{"compound": "CSi11", "space_group": "Cm", "method": "GFN1-xTB (tight binding)", "density of states within about 0.4 eV of the Fermi energy [states/eV per atom]": 0.112}